Computed values

| Formula | Case | Functional | Remark | Result |
|---|---|---|---|---|
| tetragonal (P42/nmc) phase of HfO₂ with cation-site Ta on 12.5% of cation sites and anion-site N on 6.25% of anion sites | σ = 0, single SQS configuration, Hf₂₈Ta₄O₆₀N₄ | r²SCAN+rVV10 | the tetragonal cell is distorted, and is tetragonal only on average | mean atomic charge of Ta from Bader analysis 2.90 e; mean atomic charge of Hf from Bader analysis 2.73 e; mean atomic charge of O from Bader analysis -1.36 e; mean atomic charge of N from Bader analysis -1.66 e |
| random bcc W0.25Ta0.75 alloy | - | DFT (r2SCAN) | - | average net atomic charge of Ta from Bader analysis 0.23 e; average net atomic charge of W from Bader analysis -0.69 e |